ZnO, Ru incorporated on the Zn sublattice (Ru_Zn), charge 0, spin 2, about Cs symmetry, nucleus: Zn with 4 O at 1.96 to 1.98 Å, 3.13 Å from the atom with the most spin, mean of 2 alike | PBEsol on HSE06 geometries | ⁶⁷Zn electric quadrupole coupling e²qQ/h: 7.28 MHz | ∫(ρ↑ − ρ↓) dV over the atom's Voronoi cell: 0.010 electrons